| Crystal | Symmetry | System | Theory | Remark | Formation energy [eV] |
|---|---|---|---|---|---|
| LiSb3O8 | P21/c | neutral O vacancy (site 1 of 4), 48-atom cell, from the pure elements | r²SCAN | - | 3.49 |
| IrCu$_{2}$Al$_{4}$ | Cmmm | neutral Cu-on-Al antisite (12-fold site), 28-atom cell, from the pure elements | r²SCAN | - | 0.88 |
| Li$_{2}$SrAsH | Cmcm | neutral H vacancy, 40-atom cell, from the pure elements | r²SCAN+rVV10 | doubtful: it includes the strain energy of another functional's geometry | 1.21 |
| Al$_{2}$BP$_{3}$ | Cm | neutral B vacancy (site 2 of 2), 72-atom cell, from the pure elements | r²SCAN | - | 2.89 |
| Ge2Si | P21 | neutral Si vacancy (site 1 of 2), 24-atom cell, Si-rich | mBEEF | doubtful: it includes the strain energy of another functional's geometry | 2.51 |
| Sr$_{2}$AuZn$_{4}$Sn$_{3}$ | P$\bar{4}$m2 | neutral Sn vacancy (4-fold site), 30-atom cell, from the pure elements | OFR2 | doubtful: it includes the strain energy of another functional's geometry | 1.48 |
| BiIn$_{2}$Sb$_{3}$Te$_{9}$ | P1 | neutral F interstitial defect, 30-atom cell, from the pure elements | HSE06+D3(BJ) | doubtful: it includes the strain energy of another functional's geometry | -2.36 |
| W$_{3}$VS$_{4}$Se$_{4}$ | Cm | neutral S-on-Se antisite (site 4 of 4), 24-atom cell, from the pure elements | r²SCAN | doubtful: it includes the strain energy of another functional's geometry | -0.49 |
| CdPo | F$\bar{4}$3m | neutral interstitial Cd, 32-atom cell, Cd-rich | HSE06 | doubtful: it includes the strain energy of another functional's geometry | 1.25 |
| Ca$_{4}$RhAg$_{3}$ | R$\bar{3}$m | neutral Ag vacancy (next to 3 Ag, 8 Ca and 3 Rh), 32-atom cell, from the pure elements | r²SCAN | - | 0.43 |
| NbSiC$_{2}$ | Pmn2$_{1}$ | neutral C vacancy (next to 3 Nb and 1 Si), 32-atom cell, from the pure elements | PET-OMAD-S (machine-learned potential) | - | 1.05 |
| AgF | P63/mmc | neutral Ag vacancy, 36-atom cell, F-rich | r²SCAN+D4 | - | -1.04 |
| MgPt$_{6}$Bi | P4/mmm | neutral Mg vacancy, 32-atom cell, from the pure elements | HSE06 | doubtful: it includes the strain energy of another functional's geometry | 3.78 |
| Ga2TeSe | P-6m2 | neutral Ga vacancy (next to 1 Ga and 3 Se), 32-atom cell, from the pure elements | r²SCAN+D4 | doubtful: it includes the strain energy of another functional's geometry | 2.72 |
| SrMg$_{2}$Pd | Cmcm | neutral Sr vacancy, 32-atom cell, from the pure elements | BEEF-vdW | doubtful: it includes the strain energy of another functional's geometry | 1.98 |
| MgScRh$_{4}$ | F$\bar{4}$3m | neutral H interstitial defect, 24-atom cell, from the pure elements | PET-MAD-S 1.6 (machine-learned potential) | - | -0.03 |
| ordered Mg$_{0.5}$Zn$_{1.5}$LaAl$_{2}$ | P$\bar{4}$m2 | neutral interstitial Zn, 30-atom cell, from the pure elements | r²SCAN+SOC | doubtful: it includes the strain energy of another functional's geometry | 1.48 |
| Ca$_{2}$Zn$_{7}$Al | P$\bar{4}$m2 | neutral interstitial Ca, 30-atom cell, from the pure elements | r²SCAN-L | doubtful: it includes the strain energy of another functional's geometry | 1.85 |
| WMoSe4 | R3m | neutral Se vacancy (site 3 of 4), 24-atom cell, from the pure elements | r²SCAN | doubtful: it includes the strain energy of another functional's geometry | 3.00 |
| Pt$_{4}$Sn | C2/c | neutral Pt-on-Sn antisite, 30-atom cell, Pt-rich | LDA | doubtful: it includes the strain energy of another functional's geometry | 1.07 |
| Cr$_{4}$GeSe$_{8}$ | F$\bar{4}$3m | neutral Ge-on-Se antisite (3-fold site), 26-atom cell, from the pure elements | PET-OMat-S (machine-learned potential) | - | 2.46 |
| ordered VSnS$_{1.5}$Se$_{2.5}$ | - | neutral S vacancy (site 2 of 3) in a sheet, 36-atom cell, from the pure elements | r²SCAN | - | -0.56 |
| ordered Sn$_{0.5}$Ge$_{0.5}$S$_{0.5}$Te$_{0.5}$ | Pm | neutral Ge vacancy, 32-atom cell, from the pure elements | AM05 | doubtful: it includes the strain energy of another functional's geometry | -0.71 |
| Pb7S3SeTe3 | Cm | neutral Te vacancy (site 1 of 3), 42-atom cell, from the pure elements | r²SCAN+rVV10 | doubtful: it includes the strain energy of another functional's geometry | 2.36 |